First-principles data

With rev-vdW-DF2, we obtain for Ru₄NiPdAl₄ (Amm2, #38) a computed electronic band gap of 0.00 eV.
With HSE12, we obtain for BaSrZn₄ (P6/mmm, #191) (in the BaSrAu₄ lattice) a computed electronic band gap of 0.00 eV.
Calculations on NaAg3HfSe4 (P-43m) with GW (G0W0@HSE06) yield a computed electronic band gap of 2.43 eV.
With DFT (r2SCAN), we obtain for CsLaS₂ (P6₃/mmc, #194) a computed electronic band gap of 2.93 eV.
Calculations on Ga₃Al₂N₂P₃ (R3m, #160) with hybrid DFT (HSE06) yield a computed electronic band gap of 0.00 eV.
With hybrid DFT (HSE06), we obtain for ScGeSbTe4 (R3m) (+3% biaxial strain in the (0001) plane, other dimensions held) a computed electronic band gap of 0.53 eV.
Calculations on In₆N₃PAs₂ (P31m, #157) (at p = 6 GPa) with hybrid DFT (HSE06) yield a computed electronic band gap of 0.00 eV.
With evGW@r2SCAN, we obtain for MgZnO₂ (Cm, #8) a computed electronic band gap of 4.84 eV. Experimentally, Mg0.5Zn0.5O (alloy) has a band gap of 4.5 eV (film).